* rhombohedral GeBi2Te4 in R3m, sheet, 1 layer: rev-vdW-DF2 (remark: doubtful) electron affinity 4.42 eV